1. hydroxylated monoclinic ZrO2(-111), with 4.5 bridging OH per nm², surface Zr atom (bonded to 6 O, and to N of the adsorbate; 1.8 Å below the adsorbate-free surface's top heavy atom; one of 2 alike) beside reacted benzotriazole (split into C6H4N3 (on Zr) and H (on O)), coverage 0.75 per nm²: r2SCAN+rVV10 (remark: other products may be lower) smallest bonded Zr–O distance 2.06 Å, longest Zr–O bond length 2.21 Å, Zr(surface)-N(adsorbate) bond distance 2.41 Å